First-principles data

GGA-PBEsol run on YTaN2O in Pmc21, 10 GPa (remark: doubtful) finished: hole effective mass mh* harmonically averaged over directions = 0.534 mₑ
rev-vdW-DF2 run on Cu2MoBr6 in R-3 finished: E_f = -0.62 eV/atom
GGA-PBEsol run on In7AlSb8 in Pmm2, uniaxially strained by -4.5% along [001] (remark: doubtful) finished: density of electronic states g(E) within roughly 0.4 eV on either side of the Fermi level = 0.405 states/eV per atom, strain energy Es = 21.04 meV atom⁻¹
r²SCAN run on MgZn7S8 in I-42m finished: computed VBM–CBM gap = 2.85 eV
r²SCAN run on Ag5SbS4 in C2/m finished: E_f = -0.10 eV/atom
LDA run on HfAuGeSi in P4/nmm (remark: doubtful: it includes the strain energy of another functional's geometry) finished: E_f = -0.41 eV/atom
WC run on Cu4ZnHgSn2Se4Te4 in Amm2 finished: density of electronic states g(E) within roughly 0.4 eV on either side of the Fermi level = 0.202 states/eV per atom
LAK run on cubic FeBiO3 (remark: not the ground state) finished: maximum site-projected spin moment = 4.016 μ_B; vs lab value: FeBiO3 (R3c): ordered moment = 3.75 μB (for Fe)
AM05 run on Li3N in P6/mmm, (0001) biaxial strain, ε∥ = +2%, ε⊥ = 0 finished: frequency of the lowest Γ-point optical mode (negative values denote imaginary frequencies) = -33.89 1/cm
HSE06+D3(BJ) run on Sn4Ta4TeSe3 in I4mm, -1% biaxial strain in the (001) plane finished: density of electronic states g(E) within roughly 0.4 eV on either side of the Fermi level = 0.427 states/eV per atom, strain energy Es = 1.727 meV atom⁻¹, ⟨σ∥⟩ (tension positive) = -1.399 GPa
r²SCAN run on PbZnSe2 in I-42d finished: volume per atom = 27.3 Å³ per atom
PET-OMAD-S (machine-learned potential) run on HgCd6S3Se4 in R3m finished: volume per atom = 21.3 Å³ per atom